compound; space group; case; functional; remark; result
corundum (Al₂O₃); -; point defect Os_Al, M_tot = 1 μ_B at q = -2, M_tot = 0 μ_B at q = -3; DD-r2SCAN; one charge is never the lowest (negative U); "(2−/3−) charge transition level above the VBM 8.46 eV; (2−/3−) charge transition level below the CBM 1.69 eV"
W; Im3̄m; point defect Nb_W; LAK + defect scattering theory; spin-orbit coupling would change it; residual resistivity per atomic percent in the dilute limit 0.396 μΩ cm per at.%